First-principles data

| formula | symmetry | case | lab value | functional | remark | net moment [μB per atom] |
|---|---|---|---|---|---|---|
| Lu2Co12P7 | P-6 | - | saturation moment per atom 0.19 μB | PBE | - | 0.23 |
| NaLiFe2F6 | Amm2 | +1% [100] uniaxial strain, lateral dimensions fixed | - | PBEsol+U | - | 0.80 |
| Fe2CoNi2 | I4mm | -3.6% [001] uniaxial strain | - | PBEsol | doubtful | 1.51 |
| hcp Co | P63/mmc | +1.6% biaxial strain in the (0001) plane | unstrained Co (P63/mmc): saturation moment per atom 1.7 μB (0 K) | PW91 | - | 1.55 |
| Ba4SrV5O15 | P1 | - | - | PBE+U | - | 0.12 |
| Ca2Mn3O5 | Cmmm | - | - | PBE+U | - | 1.40 |
| Lu3Mn3Ga2Si | P-6 | FM spin arrangement | - | PBE | - | 0.87 |
| BiVSe4 | P-6m2 | - | - | PBE+D3(BJ) | - | 0.17 |
| NiIrCl6 | C2 | -3% [100] uniaxial strain | - | LDA | - | 0.13 |
| TiV3O8 | Imm2 | - | - | PBE | - | 0.25 |
| HgV2P4O14 | P-1 | -3% biaxial strain in the (010) plane, other dimensions held | - | mBJ | - | 0.19 |
| CoNi2Cu | R3m | - | - | PBE | - | 0.68 |
| Cs2Cu3MnO4 | Ibam | - | - | r²SCAN | - | 0.60 |
| MgNi3O4 | R-3m | +1.2% biaxial strain in the (11-20) plane | - | PBEsol | - | 0.00 |
| CaRu2ZrO6 | R32 | external pressure of 5 GPa | - | PBEsol | - | 0.18 |
| Ag4Cr3CoO8 | C2/m | - | - | PBE+U | - | 0.19 |
| V7Fe6 | R-3m | using the Ta7Fe6 cell parameters | - | PBEsol | doubtful | 0.62 |
| MnFePt6 | P4/mmm | +0.5% [110] uniaxial strain | - | r²SCAN | - | 1.18 |
| FeVN2Cl2 | P-6m2 | - | - | rev-vdW-DF2 | - | 0.75 |
| Sr5Fe2CrO10 | Fmm2 | - | - | r²SCAN | - | 0.11 |
| V2RuFe | P4/mmm | - | - | RPBE | - | 0.31 |
| AsMn2SbO6 | R3m | - | - | PBEsol | - | 0.80 |
| Ba5Ni4CO13 | Pm | - | - | r²SCAN | - | 0.18 |
| Sr4Cr6MoO16 | C2 | - | - | PBE+U | - | 0.00 |